Simulation summary

Crystal  Symmetry  Case  Theory  Remark  Surface energy [J/m2]  observed
HfTiNi2  No. 11  (010) slab, 9.9 Å film  r2SCAN+rVV10  -  2.6  -
BaGa3  No. 194  (10-11) slab, 14.5 Å film  PET-OMat-S (machine-learned potential)  -  0.5  -
LiSbS  No. 11  (010) slab, 10.9 Å film  r2SCAN+D4  doubtful: it includes the strain energy of another functional's geometry  0.6  -
CuSbS2  C2/c  (001) surface, 5.3 Å film  MS-B86bl  doubtful: it includes the strain energy of another functional's geometry  0.0  -
Co2BiO6  No. 162  (11-20) slab, 4.9 Å film  HSE06  doubtful: it includes the strain energy of another functional's geometry  1.0  -
Ca2C2At  No. 15  (010) slab, 8.5 Å film  r²SCAN  -  0.7  -
SrO3  No. 41  (100) slab, 11.7 Å film  PET-OMAD-S (machine-learned potential)  -  0.5  -
InAlPAs  No. 31  (100) slab, 8.2 Å film  PET-OMat-S (machine-learned potential)  -  0.6  -
InAl3As4  No. 156  (11-20) slab, 4.1 Å film  PBEsol  -  0.6  -
TaRuCoGa  No. 216  (110) slab, 6.4 Å film  r²SCAN  doubtful  2.4  -
CaCuO2  No. 65  (110) slab, 18.9 Å film  PET-MAD-S 1.6 (machine-learned potential)  -  1.4  -
Sc2AlN3  P21/m  (100) surface, 16.0 Å film  MS0  doubtful: it includes the strain energy of another functional's geometry  3.9  -
YScO4  Cm  (010) surface, 5.3 Å film  HISS  doubtful: it includes the strain energy of another functional's geometry  1.5  -
Cs2ThH2S4  No. 2  (110) slab, 6.5 Å film  HSE06  -  0.3  -
Ag2CdSiSeTe3  No. 8  (010) slab, 4.4 Å film  r²SCAN  -  0.3  -
thallium monobromide  No. 194  (11-20) slab, 11.2 Å film  PBEsol  -  0.2  -
bct elemental tin  No. 139  (101) slab, 15.4 Å film  PET-MAD-S 1.6 (machine-learned potential)  -  0.4  Sn (I41/amd): mean surface energy = 0.68 J/m² (polycrystal)
Ca2Pd3  No. 64  (110) slab, 7.0 Å film  r²SCAN  -  1.2  -
LaAu2GaSi  No. 129  (100) slab, 10.8 Å film  HISS  doubtful: it includes the strain energy of another functional's geometry  1.3  -
RhZn  No. 221  (110) slab, 18.9 Å film  PET-OMAD-S (machine-learned potential)  -  1.9  -
Sc2Pd2Ag  No. 127  (100) slab, 3.7 Å film  HSE06  doubtful: it includes the strain energy of another functional's geometry  1.4  -
HfTi2SiO8  No. 44  (100) slab, 9.6 Å film  LDA  doubtful: it includes the strain energy of another functional's geometry  1.1  -
RhPdO2  No. 166  (10-10) slab, 4.4 Å film  HISS  doubtful: it includes the strain energy of another functional's geometry  2.2  -
Cd5STe4  No. 119  (100) slab, 6.8 Å film  MACE-MPA-0 (machine-learned potential)  -  0.2  -